Cu<sub>2</sub>HfSb<sub>4</sub>Sr (space group P4mm, #99) (pressure: 2 GPa) was studied in PBE, where its relative change in volume ΔV/V<sub>0</sub> equals -3.167 %.
AgCl<sub>6</sub>Cs<sub>2</sub>Ga (space group P4/mmm, #123) (pressure: 1 GPa) was studied in PBEsol, where its relative change in volume ΔV/V<sub>0</sub> equals -3.063 %.
Ta<sub>2</sub>O<sub>5</sub> (tantalum pentoxide) (space group I4/mmm, #139) (pressure: 5 GPa) was studied in PBE, where its relative change in volume ΔV/V<sub>0</sub> equals -3.352 %.
1:2 ordered perovskite barium magnesium niobate (pressure: 5 GPa) was studied in r2SCAN, where its relative change in volume ΔV/V<sub>0</sub> equals -3.181 %.
Within PBEsol, Au<sub>2</sub>Hf (space group I4/mmm, #139) (pressure: 4 GPa) is found to have a relative change in volume ΔV/V<sub>0</sub> of -2.127 %.
O<sub>6</sub>Pb<sub>2</sub>TaZr (space group P4/mmm, #123) (pressure: 8 GPa) was studied in r2SCAN, where its relative change in volume ΔV/V<sub>0</sub> equals -3.884 %.
Within PBEsol, H<sub>2</sub>KLiS<sub>2</sub> (space group P-4m2, #115) (pressure: 12 GPa) is found to have a relative change in volume ΔV/V<sub>0</sub> of -31.07 %.
Within PBE+D3(BJ), CaHgMg<sub>2</sub>O<sub>4</sub> (space group R3m, #160) (pressure: 5 GPa) is found to have a relative change in volume ΔV/V<sub>0</sub> of -3.424 %.
Hg2SeTe (space group R-3m) (at 0.5 GPa) was studied in PBE, where its relative change in volume ΔV/V<sub>0</sub> equals -0.949 %.
Within PBEsol, HfS<sub>4</sub>Sn (space group P-4m2, #115) (pressure: 3 GPa) is found to have a relative change in volume ΔV/V<sub>0</sub> of -3.458 %.
ReSTe (space group P-6m2, #187) (pressure: 6 GPa) was studied in PBE+D3(BJ), where its relative change in volume ΔV/V<sub>0</sub> equals -9.161 %.
Sn3Si4C3Ge4 (space group R3m) (at 2 GPa) was studied in r2SCAN+rVV10, where its relative change in volume ΔV/V<sub>0</sub> equals -2.905 %.
O<sub>6</sub>Sc<sub>2</sub>SiZn (space group I4/m, #87) (pressure: 2 GPa) was studied in LDA, where its relative change in volume ΔV/V<sub>0</sub> equals -0.975 %.
AlB<sub>3</sub>N<sub>4</sub> (space group P-6m2, #187) (pressure: 8 GPa) was studied in rev-vdW-DF2, where its relative change in volume ΔV/V<sub>0</sub> equals -17.01 %.
Within PBEsol, CaCo<sub>2</sub>O<sub>6</sub>Zr (space group R32, #155) (pressure: 3 GPa) is found to have a relative change in volume ΔV/V<sub>0</sub> of -1.353 %.
Within LDA, BaCaHfO<sub>6</sub>Ti (space group I-4, #82) (pressure: 5 GPa) is found to have a relative change in volume ΔV/V<sub>0</sub> of -2.550 %.